Calculated properties

We ran transition-state theory on HSE06-D3(BJ)//r²SCAN+rVV10 on the reaction Ru(PhEt)(Et-chd) → Ru(PhEt)* + Et-chd (Ru(PhEt)(Et-chd) = (1-ethyl-1,4-cyclohexadiene)(ethylbenzene)ruthenium) on clean amorphous HfO2 (1.19 nm² cell, gas at 10 Pa) (remark: not checked against measurements; one patch of a glass that a learned potential made) and found that its Arrhenius activation energy for desorption of the gaseous product at 250 °C is 1.02 eV and its log10 of the desorption rate constant of the gaseous product in s⁻¹ at 250 °C is 7.0.

We ran transition-state theory on r²SCAN+rVV10 on the reaction Ru(acac)2* + H2 → RuH(acac)* + Hacac on amorphous Si3N4 with 4.3 NH2 and 4.3 NH per nm², carrying the product of N-H* + Ru(acac)3 → N-Ru(acac)2* + Hacac (2.33 nm² cell, gas at 10 Pa) (remark: not checked against measurements; its edge-sharing tetrahedra may be unusually reactive; one patch of a glass that a learned potential made; the slab has a lower form) and found that its Arrhenius activation energy for desorption of the gaseous product at 250 °C is 1.09 eV, its log₁₀ of the Arrhenius prefactor for desorption of the gaseous reaction product, in s⁻¹, at 250 °C is 17.4 and its log10 of the desorption rate constant of the gaseous product in s⁻¹ at 250 °C is 6.9.